Calculated properties

Formula  Symmetry  System  Method  Remark  Surface energy γ [J/m^2]
(11$\bar{2}$0) wurtzite indium nitride surface  -  7.1 Å thick film  revPBE+D3(BJ)  doubtful: it includes the strain energy of another functional's geometry  1.64
(11$\bar{2}$0) rhombohedral germanium telluride surface  -  10.4 Å thick film  DFT-PBE  doubtful: it includes the strain energy of another functional's geometry  0.28
monoclinic Cr3Se4  C2/m  (001) surface, 17.2 Å film  DFT-PBE  -  1.02
hafnium tungsten nitride HfWN$_2$  P$\bar{6}$m2, No. 187  (11$\bar{2}$0) surface plane, 7.3 Å thick film  DFT-PBE  -  0.88
TiVSi4  P2/c  (001) surface, 8.7 Å film  MACE-MPA-0 (machine-learned potential)  -  2.02
(100) ordered Mg$_{0.5}$Zn$_{0.5}$O surface  Pmn2$_1$, No. 31  5.0 Å thick film  DFT-PBE  -  1.13
WMo  Cmmm  (010) surface, 13.5 Å film  DFT-PBEsol  doubtful: it includes the strain energy of another functional's geometry  3.32
(110) β-GaCo surface  -  12.2 Å thick film  PET-OMat-S (machine-learned potential)  -  1.33
(0001) A-type scandium oxide surface  -  11.1 Å thick film  rigid-ion Morse (force field)  -  0.53
Pt$_3$Au intermetallic  C2/c, No. 15  (001) surface plane, 6.9 Å thick film  DFT-PBEsol  -  1.65
ε-Cu3Sn  Pmmn  (100) surface, 6.4 Å film  DFT-r2SCAN  doubtful: it includes the strain energy of another functional's geometry  0.99
(100) FeB-type titanium monosilicide surface  -  6.5 Å thick film  DFT-PBEsol  -  2.57
RhCo intermetallic  R$\bar{3}$m, No. 166  (11$\bar{2}$0) surface plane, 5.2 Å thick film  DFT-PBEsol  -  2.66
tungsten iridium oxide WIrO$_4$  Cmmm, No. 65  (010) surface plane, 10.1 Å thick film  WC  doubtful: it includes the strain energy of another functional's geometry  1.14
RuNiAl$_2$ intermetallic  P4/mmm, No. 123  (110) surface plane, 12.6 Å thick film  DFT-PBE  doubtful: it includes the strain energy of another functional's geometry  1.92
niobium palladium silicide NbPdSi  Pnma, No. 62  (001) surface plane, 11.2 Å thick film  DFT-PBE  -  2.19
(010) Ti$_2$CSi surface  Pmc2$_1$, No. 26  4.7 Å thick film  RPBE  doubtful: it includes the strain energy of another functional's geometry  1.81
Ni3Fe  I4/mmm  (100) surface, 5.2 Å film  DFT-PBEsol  -  2.75
(0001) hexagonal chromium disilicide surface  -  6.3 Å thick film  AM05  doubtful: it includes the strain energy of another functional's geometry  2.35
W$_4$Ag intermetallic  I4/mmm, No. 139  (110) surface plane, 4.6 Å thick film  DFT (LDA)  doubtful: it includes the strain energy of another functional's geometry  2.76
(110) ordered Cd$_{0.5}$Hg$_{0.5}$Te surface  Pmc2$_1$, No. 26  8.0 Å thick film  DFT-PBEsol  -  0.18
(110) L21 Ni$_2$MnSn surface  -  8.4 Å thick film  DFT-PBEsol  -  1.48
Ir$_3$Ni$_2$ intermetallic  C2/m, No. 12  (100) surface plane, 3.8 Å thick film  SevenNet-l3i5 (machine-learned potential)  -  1.71
potassium lanthanum hafnium oxide KLaHf$_2$O$_6$  Imm2, No. 44  (100) surface plane, 5.9 Å thick film  DFT-r2SCAN  doubtful: it includes the strain energy of another functional's geometry  1.11